| Compound | Case | Method | Remark | log10 of the ratio of the uptake rate on Co(0001) to that on SiO2 at 150 °C | log10 of the ratio of the uptake rate on Co(0001) to that on SiO2 at 250 °C |
|---|---|---|---|---|---|
| bare cobalt(0001) versus amorphous SiO2, OH coverage 4.1 nm⁻² | initial uptake of HfCl4 after the inhibitor (dimethylamino)trimethylsilane (100 Pa; a full layer wherever it stays), partial pressure of the precursor: 10 Pa | transition-state theory on rev-vdW-DF2//r2SCAN+rVV10 (no better than guessing on published processes) | this method missed its lab check on sticking probabilities; first steps on ideal surfaces, not a film's selectivity; one patch of a glass that a learned potential made; the slab has a lower form; this approach missed its lab check on selectivity; uptake on Co(0001) is rough; uptake on SiO2 may be too high | 15.8 | 14.3 |